Calculated properties

1. MoRe (space group R-3m): r²SCAN (remark: doubtful: it includes the strain energy of another functional's geometry) energy relative to the Cmm2 structure 139.0 meV/atom
2. B2 WMo (space group Pm-3m): LDA (VWN) (remark: doubtful: it includes the strain energy of another functional's geometry) energy relative to the Cmm2 structure -7.19 meV/atom
3. WMn (space group R-3m): SCAN (remark: not the ground state; doubtful: it includes the strain energy of another functional's geometry) energy relative to the Cmm2 structure 225.3 meV/atom